First-principles data

cubic RbBH₄ (space group #216), (001) slab, 7.0 Å film / DFT (PBE) / surface energy: 0.09 J/m^2
Rh, (111) slab, 10.9 Å film / r2SCAN meta-GGA / surface energy: 2.26 J/m^2
anatase-type ZrO₂, (001) slab, 8.1 Å film / PW91 (remark: doubtful: it includes the strain energy of another functional's geometry) / surface energy: 1.09 J/m^2 [observed: ZrO2 (phase not stated): mean surface energy 0.6 J/m²]
W₃Ge₂Si₄ (space group #12), (100) slab, 11.9 Å film / RPBE (remark: doubtful: it includes the strain energy of another functional's geometry) / surface energy: 2.30 J/m^2
Al₃Ba₃SiGe₂ (space group #155), (10-10) slab, 6.6 Å film / r²SCAN+D3(BJ) (remark: doubtful: it includes the strain energy of another functional's geometry) / surface energy: 0.90 J/m^2
wurtzite AlP, (10-10) slab, 16.8 Å film / DFT (PBE) / surface energy: 0.79 J/m^2
Al2Cu (space group P-3m1), (10-10) surface, 9.8 Å film / EAM (force field) / surface energy: 1.28 J/m^2
NiCuAl2 (space group P4/mmm), (110) surface, 8.3 Å film / MACE-MPA-0 (machine-learned potential) / surface energy: 1.23 J/m^2
NiAsP (space group #29), (010) slab, 16.7 Å film / MACE-MPA-0 (machine-learned potential) / surface energy: 0.62 J/m^2
corundum-type Ti₂O₃ (space group #167), (0001) slab, 6.9 Å film / DFT (PBEsol) / surface energy: 1.84 J/m^2
In₃Ag₅ (space group #164), (11-20) slab, 7.8 Å film / DFT (PBE) / surface energy: 0.47 J/m^2
ordered Ta₀.₅Nb₀.₅C (space group #187), (11-20) slab, 9.3 Å film / DFT (PBEsol) / surface energy: 2.47 J/m^2
ordered Sn₀.₂Ge₀.₈Se₀.₂Te₀.₈ (space group #160), (11-20) slab, 4.2 Å film / DFT (PBEsol) / surface energy: 0.29 J/m^2
Al₂O₃ (space group #160), (11-20) slab, 9.1 Å film / rigid-ion Morse (force field) / surface energy: 2.47 J/m^2 [observed: Al2O3 (phase not stated): mean surface energy 0.905 J/m² (polycrystal)]
SnCSi₆ (space group #160), (11-20) slab, 3.7 Å film / DFT-LDA (remark: doubtful: it includes the strain energy of another functional's geometry) / surface energy: 1.03 J/m^2
Bi₂Se₃ (space group #62), (100) slab, 5.8 Å film / SevenNet-0 (machine-learned potential) / surface energy: 0.02 J/m^2
Ta2O5 (space group Cmmm), (010) surface, 12.9 Å film / DFT (PBE) (remark: doubtful: it includes the strain energy of another functional's geometry) / surface energy: 0.47 J/m^2
ordered Hf₀.₂₅Zr₀.₇₅ (space group #187), (11-20) slab, 6.4 Å film / SevenNet-0 (machine-learned potential) / surface energy: 1.51 J/m^2
MoSi2-type Au2Al (space group I4/mmm), (001) surface, 8.7 Å film / DFT-LDA (remark: doubtful: it includes the strain energy of another functional's geometry) / surface energy: 1.67 J/m^2
Sn₃SeTe₂ (space group #164), (10-10) slab, 3.8 Å film / DFT (PBEsol) / surface energy: 0.55 J/m^2
B20 NiSi (space group P213), (001) surface, 8.9 Å film / DFT-LDA (remark: doubtful: it includes the strain energy of another functional's geometry) / surface energy: 1.38 J/m^2
beta-Ga₂O₃ (space group #12), (100) slab, 17.9 Å film / PW91 (remark: doubtful: it includes the strain energy of another functional's geometry) / surface energy: 0.45 J/m^2
CuAu-type NiPt, (110) slab, 5.7 Å film / SevenNet-0 (machine-learned potential) / surface energy: 2.20 J/m^2
GeSiCSn (space group #160), (11-20) slab, 3.8 Å film / PET-MAD-S 1.6 (machine-learned potential) / surface energy: 0.97 J/m^2